Simulation summary

ditantalum silicide (Ta2Si) in #140, random substitution of tantalum by silicon, 9% of Ta sites, equivalent to 6.2 per 100 total lattice sites; DFT (PBEsol); RMS atomic displacement from lattice sites 0.10 Å; largest principal strain against the perfect crystal at equal volume (in any cell, uncertain by up to 2 points) 1.2 %
Al2Lu in #227, atomic site-swapping disorder, long-range order parameter S = 0.76, with 1 fully ordered and 0 fully disordered; DFT (PBEsol); RMS atomic displacement from lattice sites 0.17 Å; largest principal strain against the perfect crystal at equal volume (in any cell, uncertain by up to 2 points) 0.9 %
nickel monosilicide (NiSi) in #62, random substitution of nickel by silicon, 12% of Ni sites, equivalent to 6.2 per 100 total lattice sites; DFT (PBEsol) (remark: a cell changed shape, which a film might not allow); RMS atomic displacement from lattice sites 0.19 Å; largest principal strain against the perfect crystal at equal volume (in any cell, uncertain by up to 2 points) 6.5 %
Mo3Al in #223, atomic site-swapping disorder, long-range order parameter S = 0.50, with 1 fully ordered and 0 fully disordered; DFT (PBEsol); RMS atomic displacement from lattice sites 0.05 Å; largest principal strain against the perfect crystal at equal volume (in any cell, uncertain by up to 2 points) 0.3 %
CuAl in #12, random substitution of copper by aluminum, 12% of Cu sites, equivalent to 6.0 per 100 total lattice sites; DFT (PBEsol); RMS atomic displacement from lattice sites 0.09 Å; largest principal strain against the perfect crystal at equal volume (in any cell, uncertain by up to 2 points) 0.9 %
molybdenum (Mo) in #229, random substitution of molybdenum by phosphorus, c = 6.0/100 per lattice site; DFT (PBEsol); RMS atomic displacement from lattice sites 0.05 Å; largest principal strain against the perfect crystal at equal volume (in any cell, uncertain by up to 2 points) 0.3 %
IrSi in Pnma, randomly placed Si atoms on Ir sites, 3.0 per 100 lattice sites, or 6% of the Ir sites; DFT (PBEsol) (remark: part may come from the host's own distortion; a cell changed shape, which a film might not allow); RMS atomic displacement from lattice sites 0.17 Å; largest principal strain against the perfect crystal at equal volume (in any cell, uncertain by up to 2 points) 5.8 %
nickel disilicide (NiSi2) in #225, random substitution of silicon by boron, 18% of Si sites, equivalent to 12.1 per 100 total lattice sites; DFT (PBEsol); RMS atomic displacement from lattice sites 0.18 Å; largest principal strain against the perfect crystal at equal volume (in any cell, uncertain by up to 2 points) 1.1 %